copper (Cu) (space group Fm-3m, #225), Sc_Cu at the ISF on the (111) plane by r2SCAN (remark: this method missed its lab check) -> change in fault energy per 1% of sites, estimated for a dilute random solid solution -3.8 mJ/m²
ruthenium (Ru) (space group Fm-3m, #225), W_Ru at the (111) CTB by r2SCAN (remark: this method missed its lab check; the reference site may not be converged) -> change in fault energy per 1% of sites, estimated for a dilute random solid solution -6.9 mJ/m²